First-principles data

Compound, Space group, Case, Method, Remark, Result
arsenic monoselenide, C2/c, pressure: 4.5 GPa, DFT (r2SCAN), doubtful: it includes the strain energy of another functional's geometry, enthalpy relative to the Cmc21 structure -162.5 meV/atom
silica, P6₃22, under uniaxial strain of -3% in the [1-100] direction, non-SCC DFTB (tight binding), -, "energy relative to the unstrained cell 3.109 meV/atom; uniaxial stress, positive in tension -2.283 GPa"